Calculated properties

r2SCAN gives Zn2Ni in P4/mmm, no. 123 a reflectance trough wavelength of 440 nm and a reflectivity at the dip of 38 %.

r2SCAN gives PtEuGe3 in I4mm, no. 107 a reflectance trough wavelength of 500 nm and a reflectivity at the dip of 49 %.

r2SCAN+rVV10 predicts that TaTeS in P21/m has a reflectance trough wavelength of 460 nm and a reflectivity at the dip of 30 %.

r2SCAN predicts that SrSi2 in P4332 has a reflectance trough wavelength of 460 nm and a reflectivity at the dip of 49 %.

r2SCAN predicts that Sn4Pd3NiLa2 in P-4m2, no. 115 has a reflectance trough wavelength of 460 nm and a reflectivity at the dip of 36 %.

r2SCAN predicts that SnAg2SrSi in I4mm, no. 107 has a reflectance trough wavelength of 660 nm and a reflectivity at the dip of 34 %.

r2SCAN gives Ag2Mg9Ba in I4_1/amd, no. 141 a reflectance trough wavelength of 500 nm and a reflectivity at the dip of 71 %.

r2SCAN predicts that TiHf3Sb2P2 in P3m1, no. 156 has a reflectance trough wavelength of 460 nm and a reflectivity at the dip of 43 %.

r2SCAN predicts that ordered Zr0.5Ti0.5Mn in P4/mmm, no. 123 has a reflectance trough wavelength of 500 nm and a reflectivity at the dip of 41 %.

r2SCAN gives ScAuGe in P-6m2 a reflectance trough wavelength of 490 nm and a reflectivity at the dip of 49 %.

r2SCAN predicts that Ga6Rh7La4 in Im-3m, no. 229 has a reflectance trough wavelength of 600 nm and a reflectivity at the dip of 45 %.

r2SCAN gives AgPtBa4 in P4/mmm, no. 123 a reflectance trough wavelength of 470 nm and a reflectivity at the dip of 7 %.

r2SCAN predicts that Sn2SbO6 in P4_2/mnm, no. 136 has a reflectance trough wavelength of 460 nm and a reflectivity at the dip of 6 %.

r2SCAN gives Ga3Ni2Y in P6/mmm, no. 191 a reflectance trough wavelength of 470 nm and a reflectivity at the dip of 45 %.

r2SCAN gives Sc2RuPt in P4/mmm a reflectance trough wavelength of 430 nm and a reflectivity at the dip of 38 %.

r2SCAN gives GaPtSi in F-43m, no. 216 a reflectance trough wavelength of 440 nm and a reflectivity at the dip of 38 %.

r2SCAN predicts that AlZn3Ag4 in P4/mmm, no. 123 has a reflectance trough wavelength of 480 nm and a reflectivity at the dip of 66 %.

r2SCAN predicts that Sc2CSe in R-3m, no. 166 has a reflectance trough wavelength of 400 nm and a reflectivity at the dip of 31 %.

r2SCAN predicts that Ca2AgZn3Ge4 in P-4m2 has a reflectance trough wavelength of 540 nm and a reflectivity at the dip of 46 %.

r2SCAN gives ZnRhSrGe2 in I-4m2, no. 119 a reflectance trough wavelength of 660 nm and a reflectivity at the dip of 30 %.

r2SCAN predicts that Mn2LuSi2 in I4/mmm, no. 139 has a reflectance trough wavelength of 500 nm and a reflectivity at the dip of 45 %.

r2SCAN predicts that Sc4CTe2Se in P2/m, no. 10 has a reflectance trough wavelength of 640 nm and a reflectivity at the dip of 29 %.

r2SCAN gives AuPdLaGe2 in P4/nmm, no. 129 a reflectance trough wavelength of 610 nm and a reflectivity at the dip of 47 %.

r2SCAN predicts that Al4Co in Cmmm, no. 65 has a reflectance trough wavelength of 420 nm and a reflectivity at the dip of 53 %.

r2SCAN predicts that GaZn2 in Pnma, no. 62 has a reflectance trough wavelength of 700 nm and a reflectivity at the dip of 67 %.

r2SCAN gives Mg3Sr4 in I4/mmm, no. 139 a reflectance trough wavelength of 400 nm and a reflectivity at the dip of 54 %.

r2SCAN gives Zn16NiZr2 in R3m, no. 160 a reflectance trough wavelength of 530 nm and a reflectivity at the dip of 49 %.

r2SCAN predicts that MnRh2Ge in P4/mmm, no. 123 has a reflectance trough wavelength of 570 nm and a reflectivity at the dip of 44 %.

r2SCAN predicts that Pd2AgTe3 in P-3m1, no. 164 has a reflectance trough wavelength of 540 nm and a reflectivity at the dip of 58 %.

r2SCAN predicts that Ga3ZnPd4La2 in P-4m2, no. 115 has a reflectance trough wavelength of 420 nm and a reflectivity at the dip of 37 %.

r2SCAN gives Sr2Au3Zn5 in P-4m2 a reflectance trough wavelength of 670 nm and a reflectivity at the dip of 67 %.

r2SCAN gives AuPtLaSr in Amm2, no. 38 a reflectance trough wavelength of 610 nm and a reflectivity at the dip of 32 %.